Simulation summary

amorphous Si3N4 with surface densities of 4.3 NH2 and 4.3 NH per nm², reaction C6H4N3* + H2O → benzotriazole + OH* at a full inhibitor layer of benzotriazole (bound by benzotriazole + NH2* → C6H4N3* + NH3; 3.4 per nm²), surface cell area 1.16 nm²
functional: r²SCAN+rVV10
remark: one patch of a glass that a learned potential made; the saddle covers only part of the step; the slab has a lower form; the top comes before the co-reactant splits
d_TS(H–N) of the bond formed in the reaction: 1.86 Å
d_TS(O–Si) of the bond formed in the reaction: 2.30 Å
d_TS(O–H) of the bond cleaved in the reaction: 0.97 Å
d_TS(N–Si) of the bond cleaved in the reaction: 1.99 Å
lower bound on ν_imag of the transition state: 163 cm^-1
zero-point energy correction to the transition-state energy relative to the separated reactants: 0.11 eV

TiN (100), bare, reaction iPrOH → C3H7O* + H* (by C-H scission, with the H going to the surface's N; iPrOH = isopropanol), surface cell area 1.16 nm²
functional: r²SCAN+rVV10
remark: its electronic state is in doubt
d_TS(H–N) of the bond formed in the reaction: 1.22 Å
d_TS(C–H) of the bond cleaved in the reaction: 1.54 Å
lower bound on ν_imag of the transition state: 1049 cm^-1

hydroxylated (101) surface of α-cristobalite SiO2, 4.9 OH nm⁻², all single silanols, reaction O-Hf(NEtMe)3* + H2Se → O-Hf(NEtMe)2(SeH)* + HNEtMe (co-reactant's ligand exchange; following O-H* + Hf(NEtMe)4 → O-Hf(NEtMe)3* + HNEtMe; the grafted Hf is bonded to one O and one OH of the surface), 1.63 nm² supercell
functional: r²SCAN+rVV10
transition-state interatomic distance of the H–N bond made in the reaction: 1.37 Å
transition-state interatomic distance of the Hf–Se bond made in the reaction: 4.27 Å
d(Se–H) at the TS (bond cleaved): 1.73 Å
d(Hf–N) at the TS (bond cleaved): 2.13 Å
lower bound on the magnitude of the imaginary frequency at the transition state: 592 cm^-1